1. BeGeAsP (Cc), at 300 K: r²SCAN 100 × F$_{cubic}$/F$_{harmonic}$ at classical thermal displacements 14, four-phonon percentage of the total scattering rate of heat-carrying phonons 5, 100 × κ$_C$/(κ$_P$ + κ$_C$) 0.00
2. AlSiP (R3m): r²SCAN valence band edge slope dE_v/dT at 300 K with fixed lattice parameters 0.17 meV/K, shift of the valence band top due to zero-point vibrations in a fixed cell 50 meV, electron–phonon renormalisation of the valence band maximum at 300 K with fixed lattice parameters 82 meV